We ran r²SCAN+rVV10 on the band of the Si-O stretch of OH bonded to Si (mixed with the bend of OH bonded to Si; motion of the slab's own bonds; the higher in wavenumber of 2 such; one mode per cell) at the reacting site after the step O-Hf(C5H5)(NMe2)2* → O-HfH(C5H5)(NMe2)* + MeN=CH2 (earlier: HfCp(NMe2)3 binds at O-H and loses NMe2 as HNMe2) on (101)-oriented alpha-cristobalite SiO2 with 4.9 Q3 Si-OH surface sites per nm² (A_cell = 1.6 nm²) (remark: such values missed their lab check in r2SCAN+rVV10; the product may have lower forms) and found that its harmonic frequency is 986 cm⁻¹.
We ran DFT (PBEsol) on the band of the wag of NH2 bonded to Ge (mixed with the Ge-N stretch of NH2 bonded to Ge; one mode per cell) at the reacting site after the step NH3(g) → NH2* + H* (at neighbouring atoms of two dimers in one row (bare Ge and bare Ge)) on pristine Si(001)(2×1) (A_cell = 2.4 nm²) (remark: the product may have lower forms) and found that its harmonic frequency is 658 cm⁻¹.